First-principles data

compound, case, functional, remark, Fermi level above the amorphous InGaZnO4 VBM at which charge states +3 and +2 have equal formation energy [eV]
O vacancy plus added SH near the interface between amorphous Al2O3 and the amorphous InGaZnO4 beneath it, 0.6 Å into the amorphous Al2O3 from interface 1, TASK, one site in one model; a metastable level in HSE06; the glass itself may hold the carrier; the passivant doesn't stay bonded at the defect; the same calculation in HSE06 missed its lab check, 1.82